DFT results

amorphous Ga-Zn-O with Ga:Zn = 1:5, Zn atom (bonded to 4 O; 3.80 Å from the defect) at an O vacancy holding one H (charge -1; as H on metal; the missing O was bonded to 1 Ga and 2 Zn; nearest metals Ga at 1.5 Å, Zn at 1.5 Å, Zn at 1.9 Å, Zn at 3.1 Å and Zn at 3.2 Å) / DFT-r2SCAN (remark: not checked against measurements; a learned potential made the glass; it may ionize in a larger cell; metals trap two of the electrons, and in HSE06 such forms are almost never as stable as charge +1; without the cell's charged background, about 0.2 eV higher per unit of positive charge; with the core hole its sign may differ) / initial-state Zn 1s binding-energy shift (relative to its element's mean in the defect-free film) 0.26 eV / initial-state Zn 1s binding-energy shift (relative to the same atom without the defect) -0.10 eV
rhombohedral LaAlO3 (R-3c), Mg on Al's site next to Si on Al's site, charge 0, C1 symmetry, local vibrational mode: the only one, mostly of atoms other than the defect's Si / PBEsol at r2SCAN's lattice (remark: its lab check passed, but had no case like this; may lie within the host's longitudinal optical band) / harmonic wavenumber 760 cm-1
amorphous In-Ga-O with In:Ga = 1:1, In atom (bonded to 5 O; 2.78 Å from the defect) at interstitial H (charge +1; as a hydroxyl; nearest metals Ga at 2.4 Å, Ga at 2.7 Å, In at 2.8 Å, In at 2.8 Å and In at 2.8 Å) / LAK on r2SCAN geometries (remark: such values missed their lab check, which had only other elements; a learned potential made the glass) / quadrupole coupling C_Q of ¹¹⁵In 171 MHz
Si32C16O48H32 supercell representing OSG (SiCOH) with one CH2 bridge per three oxygen bridges, reaction Si-C + H2S → Si-SH + H-C of one molecule with one Si-C bond, at one 1.86 Å bond picked as typical, with the attacked Si bonded to 2 O and 2 C, and the leaving C to 2 H and 2 Si at angles of 107°, 110° and 115° to the bond / r2SCAN+rVV10 (remark: not checked against measurements; the glass is a bond-switching model) / energy of the molecule beside the bond before it reacts (relative to the free gas and the empty glass) -0.48 eV
amorphous InGaZnO_x (In/Ga/Zn molar ratio 5/1/3), In atom (bonded to 6 O; 2.50 Å from the defect) at interstitial H (charge +1; as a hydroxyl; nearest metals Zn at 2.4 Å, Ga at 2.4 Å, In at 2.4 Å, In at 2.5 Å and Zn at 2.6 Å) / LAK on r2SCAN geometries (remark: such values missed their lab check, which had only other elements; a learned potential made the glass) / quadrupole coupling C_Q of ¹¹⁵In 133 MHz
gaseous Mo(C2Me2)(CO)5, name: (2-butyne)pentacarbonylmolybdenum / ωB97M-V//ωB97X-D3(BJ) / change in the cation's energy on relaxing from the neutral's geometry -0.38 eV
InP (F-43m, no. 216), H_i at the core of the undissociated screw dislocation, Burgers vector 1/2⟨110⟩, line along ⟨110⟩, core structure: glide set, reconstructed with a double period, one defect per 16.7 Å of line / HSE06 on r2SCAN geometries (remark: not checked against measurements) / most stable charge state (at the core, Fermi level at mid-gap) 1 e / most stable charge state (in the bulk, Fermi level at mid-gap) 1 e / transition level above the bulk valence band (+1/-1, at the core) 1.04 eV / transition level above the bulk valence band (+1/-1, in the bulk) 1.33 eV
tetragonal SrTiO3, Hg atom occupying a Ti lattice site (Hg_Ti), net spin 1 μB at charge -1 and 0 μB at charge -2 / HSE06 + one-dimensional multiphonon theory (remark: one charge is never the lowest (negative U); the carrier changes its orbital on the way; depends on the cell's size; may include a distortion of the host itself; from an extrapolated curve; other routes probably dominate; such values missed their lab check badly, and real capture can be far faster) / direct multiphonon capture cross-section at 300 K (hole capture at charge -2) 5.6e-15 cm² / direct multiphonon capture cross-section at 150 K (hole capture at charge -2) 1.1e-14 cm² / direct multiphonon capture cross-section at 450 K (hole capture at charge -2) 3.7e-15 cm² / direct multiphonon capture coefficient at 300 K (hole capture at charge -2) 3.7e-08 cm³/s / activation energy of the capture cross-section near 300 K (hole capture at charge -2) -0.03 eV